Compound & Symmetry & Functional & Remark & net spin moment [Bohr magnetons per atom] \\
\hline
LaMn$_{2}$Ni$_{3}$ & Pmma, orthorhombic & r²SCAN & - & 0.00 \\
Li$_{2}$CoS$_{2}$ & I$\bar{4}$m2, tetragonal & r2SCAN+rVV10 & - & 0.30 \\
MgSnTeO$_{6}$ & P312, trigonal & r²SCAN & - & 0.00 \\
SrAlSbTe$_{4}$ & Imma, orthorhombic & r²SCAN & - & 0.00 \\
Na2NiTi5O12 & Pm & r2SCAN+rVV10 & - & 0.00 \\
Fe$_{2}$OF$_{4}$·4H$_{2}$O & Immm, orthorhombic & r2SCAN+U+rVV10 & - & 0.00 \\
Y3RuAl3Ge2 & P-62m & PBE & - & 0.00 \\
ordered NbI$_{3.5}$Cl$_{0.5}$ & Cc, monoclinic & r2SCAN+D4 & - & 0.00 \\
Rb2Ag2SnTe4 & P2/c & r2SCAN+rVV10 & - & 0.00 \\
NaMn$_{3}$B$_{2}$O$_{9}$ & C2/m, monoclinic & r²SCAN & the magnetic order is undecided & 0.53 \\
Pt$_{2}$GeS$_{6}$ & P$\bar{3}$1m, trigonal & HSE06+D3 & - & 0.00 \\
Be$_{2}$MnO$_{3}$ & Cmc2$_{1}$, orthorhombic & r2SCAN+U & - & 0.00 \\
RbAlSiO4 & P63 & r²SCAN & - & 0.00 \\
wurtz-stannite Li$_{2}$CdGeS$_{4}$ & - & r2SCAN+rVV10 & - & 0.00 \\
VTcOF$_{5}$ & P2/c, monoclinic & r2SCAN+U & - & 0.00 \\
GaTeBr & Pnma & r2SCAN+D4 & - & 0.00 \\
V$_{3}$MoO$_{6}$ & R3, rhombohedral & r2SCAN+U & - & 0.00 \\
TiCo6Ge6 & P6/mmm & r²SCAN & - & 0.07 \\
Sc$_{3}$RuC$_{4}$ & Immm, orthorhombic & r²SCAN & - & 0.00 \\
TiRuAs & Ima2, orthorhombic & r²SCAN & the magnetic order is undecided & 0.10 \\
Ti$_{2}$Ta$_{3}$Pt$_{3}$ & P6$_{3}$/mcm, hexagonal & r²SCAN & the magnetic order is undecided & 0.20 \\
Cs2Ra2Pt3 & I213 & r²SCAN & - & 0.00 \\
KNiPS$_{4}$ & I4/mcm, tetragonal & r²SCAN & - & 0.00 \\
NdMg$_{3}$ & Fm$\bar{3}$m, cubic & PBE & 4f moments left out & 0.00 \\
Cs$_{4}$EuSi$_{2}$Te$_{6}$ & C2, monoclinic & PBE & - & 0.54 \\
Fe$_{5}$O$_{7}$F & Cm, monoclinic & r2SCAN+U & - & 0.38 \\
Cs$_{3}$MnTe$_{3}$ & P6$_{3}$/m, hexagonal & PBE & - & 0.57 \\
CsPtF$_{6}$ & R$\bar{3}$m, rhombohedral & r²SCAN & - & 0.00 \\
ScMnAl & Imma & r²SCAN & - & 0.00 \\
Cs2AgAuCl6 & I4/mmm & r²SCAN & - & 0.00 \\
Sr$_{2}$CoH$_{5}$ & I4mm, tetragonal & PBE & - & 0.00 \\
In$_{2}$Ti$_{3}$TeO$_{12}$ & C2, monoclinic & r²SCAN & - & 0.00 \\